Computed values

We ran scalar-relativistic MP2 on the Co + Te system (two neutral atoms in free space) (lowest electronic state found, head-on collision, by centre-of-mass energy) (remark: not checked against measurements) and found that its closest-approach distance at 3 eV is 1.755 Å, its closest-approach distance at 10 eV is 1.561 Å, its closest-approach distance at 30 eV is 1.351 Å and its closest-approach distance at 100 eV is 1.094 Å.

We ran scalar-relativistic ωB97M-V on an isolated pair of neutral Ca and Ir atoms (lowest electronic state found, head-on collision, by centre-of-mass energy) (remark: not checked against measurements) and found that its closest-approach distance at 300 eV is 0.847 Å, its closest-approach distance at 1000 eV is 0.623 Å and its closest-approach distance at 3000 eV is 0.4421 Å.

When the Pd + Bi system (two neutral atoms in free space) (lowest electronic state found, head-on collision, by centre-of-mass energy) is calculated with scalar-relativistic r2SCAN (remark: not checked against measurements), the closest-approach distance at 300 eV is 1.018 Å, the closest-approach distance at 1000 eV is 0.763 Å and the closest-approach distance at 3000 eV is 0.560 Å.

When an isolated pair of neutral Sr and Rh atoms (lowest electronic state found, head-on collision, by centre-of-mass energy) is calculated with scalar-relativistic Hartree-Fock (remark: not checked against measurements), the closest-approach distance at 3000 eV is 0.4724 Å.

When the Be + Nb system (two neutral atoms in free space) (lowest electronic state found, head-on collision, by centre-of-mass energy) is calculated with scalar-relativistic MP2 (remark: not checked against measurements), the closest-approach distance at 1 eV is 1.766 Å, the closest-approach distance at 3 eV is 1.582 Å, the closest-approach distance at 10 eV is 1.268 Å, the closest-approach distance at 30 eV is 1.017 Å, the closest-approach distance at 100 eV is 0.765 Å and the closest-approach distance at 300 eV is 0.543 Å.

When the Si + Ar system (two neutral atoms in free space) (lowest electronic state found, head-on collision, by centre-of-mass energy) is calculated with scalar-relativistic Hartree-Fock (remark: not checked against measurements), the closest-approach distance at 1000 eV is 0.4282 Å and the closest-approach distance at 3000 eV is 0.2623 Å.

When the S + Sc system (two neutral atoms in free space) (lowest electronic state found, head-on collision, by centre-of-mass energy) is calculated with scalar-relativistic Hartree-Fock (remark: not checked against measurements), the closest-approach distance at 1 eV is 1.744 Å, the closest-approach distance at 3 eV is 1.664 Å, the closest-approach distance at 10 eV is 1.492 Å, the closest-approach distance at 30 eV is 1.242 Å, the closest-approach distance at 100 eV is 0.951 Å and the closest-approach distance at 300 eV is 0.704 Å.

We ran scalar-relativistic MP2 on the Al + Ga system (two neutral atoms in free space) (lowest electronic state found, head-on collision, by centre-of-mass energy) (remark: not checked against measurements) and found that its closest-approach distance at 1000 eV is 0.4616 Å and its closest-approach distance at 3000 eV is 0.3071 Å.

When the B + Ag system (two neutral atoms in free space) (lowest electronic state found, head-on collision, by centre-of-mass energy) is calculated with scalar-relativistic r2SCAN (remark: not checked against measurements), the closest-approach distance at 1000 eV is 0.388 Å and the closest-approach distance at 3000 eV is 0.247 Å.

When the Li + Hg system (two neutral atoms in free space) (lowest electronic state found, head-on collision, by centre-of-mass energy) is calculated with scalar-relativistic r2SCAN (remark: not checked against measurements), the closest-approach distance at 1000 eV is 0.3615 Å and the closest-approach distance at 3000 eV is 0.2255 Å.

When the Ar + Cs system (two neutral atoms in free space) (lowest electronic state found, head-on collision, by centre-of-mass energy) is calculated with scalar-relativistic MP2 (remark: not checked against measurements), the closest-approach distance at 1 eV is 2.642 Å, the closest-approach distance at 3 eV is 2.313 Å, the closest-approach distance at 10 eV is 1.933 Å, the closest-approach distance at 30 eV is 1.569 Å, the closest-approach distance at 100 eV is 1.190 Å and the closest-approach distance at 300 eV is 0.877 Å.

We ran scalar-relativistic r2SCAN on an isolated pair of neutral Sc and Pb atoms (lowest electronic state found, head-on collision, by centre-of-mass energy) (remark: not checked against measurements; lacks spin-orbit coupling, which matters here) and found that its closest-approach distance at 1 eV is 2.106 Å, its closest-approach distance at 3 eV is 1.965 Å, its closest-approach distance at 10 eV is 1.737 Å, its closest-approach distance at 30 eV is 1.478 Å and its closest-approach distance at 100 eV is 1.165 Å.

When an isolated pair of neutral Co and Zr atoms (lowest electronic state found, head-on collision, by centre-of-mass energy) is calculated with scalar-relativistic ωB97M-V (remark: not checked against measurements), the closest-approach distance at 1000 eV is 0.595 Å and the closest-approach distance at 3000 eV is 0.4143 Å.

When an isolated pair of neutral Ti and Cr atoms (lowest electronic state found, head-on collision, by centre-of-mass energy) is calculated with scalar-relativistic CCSD(T) (remark: not checked against measurements), the closest-approach distance at 10 eV is 1.276 Å, the closest-approach distance at 30 eV is 1.104 Å, the closest-approach distance at 100 eV is 0.883 Å, the closest-approach distance at 300 eV is 0.690 Å, the closest-approach distance at 1000 eV is 0.500 Å and the closest-approach distance at 3000 eV is 0.3345 Å.

We ran scalar-relativistic LDA on the Mn + Fe system (two neutral atoms in free space) (lowest electronic state found, head-on collision, by centre-of-mass energy) (remark: not checked against measurements) and found that its closest-approach distance at 1000 eV is 0.511 Å and its closest-approach distance at 3000 eV is 0.3542 Å.

When the Ca + Os system (two neutral atoms in free space) (lowest electronic state found, head-on collision, by centre-of-mass energy) is calculated with scalar-relativistic ωB97M-V (remark: not checked against measurements), the closest-approach distance at 300 eV is 0.844 Å, the closest-approach distance at 1000 eV is 0.619 Å and the closest-approach distance at 3000 eV is 0.4396 Å.